{"compound": "cubic Y4MgZnSe8", "space_group": "F-43m", "system": "pressure: 1 GPa", "method": "DFT-PBE", "mean atomic volume [Å³ per atom]": 27.4}
{"compound": "monoclinic GeSi2O6", "space_group": "C2", "system": "-4.5% (001) biaxial strain", "method": "GLLB-SC", "conduction-band effective mass [m0]": 0.56}
{"compound": "orthorhombic Fe4Co3Pt", "space_group": "Cmmm", "system": "uniaxially strained by +2% along [010]", "method": "DFT-PBEsol", "average DOS within approximately ±0.2 eV of the Fermi level [states/eV per atom]": 0.916, "spin polarization near EF [%]": -63.65, "maximum local spin moment [μB]": 2.740, "energy difference ΔE with respect to the unstrained lattice [meV per atom]": 1.974, "σ (uniaxial, tension positive) [GPa]": 2.309}
{"compound": "orthorhombic HfWO4", "space_group": "Cmmm", "system": "uniaxially strained by -2% along [001]", "method": "DFT-r2SCAN", "unit cell dimension a [Å]": 6.803, "unit-cell edge length b [Å]": 6.994, "c [Å]": 2.990, "mass density [g cm⁻³]": 9.951, "average nearest-neighbor distance ⟨dNN⟩ [Å]": 2.029, "minimum distance from W to its nearest neighbors [Å]": 2.003}
{"compound": "TaNbO5", "space_group": "P2/m", "method": "HSE06@PBE", "calculated electronic band gap [eV]": 4.62}
{"compound": "rhombohedral Ti3TaCo12", "space_group": "R-3m", "system": "+2.4% (0001) biaxial strain", "method": "optB86b-vdW", "average DOS within approximately ±0.4 eV of the Fermi level [states/eV per atom]": 1.262}
{"compound": "tetragonal Ca2Fe2OS2F2", "space_group": "I4/mmm", "method": "PW91", "average DOS within approximately ±0.2 eV of the Fermi level [states/eV per atom]": 0.454, "spin polarization near EF [%]": -26.97, "maximum local spin moment [μB]": 2.666}
{"compound": "orthorhombic Ba2NbPbO6", "space_group": "Amm2", "method": "DFT-r2SCAN", "enthalpy of formation [eV/atom]": -2.59}